{"formula": "Sc7Pt3", "sg": "P63mc", "xc": "r²SCAN", "magnetisation [T]": 0.15, "spin polarisation at Fermi level [%]": 32}
{"formula": "Tl2SeOF4", "sg": "Cmcm", "xc": "r2SCAN+rVV10", "field gradient Vzz (F) [×10²¹ V/m²]": 12.2, "field gradient's asymmetry (F)": 0.21}
{"formula": "perovskite TlCrO3", "xc": "r2SCAN+U", "nearest neighbours (Cr–O) [Å]": 1.99, "nearest neighbours (Tl–O) [Å]": 2.23}
{"formula": "Ba3Ir4Zn4", "sg": "I-43m", "xc": "r²SCAN", "quadrupole coupling size (Zn) [MHz]": 29.4, "highest NQR line (Zn) [MHz]": 8.82}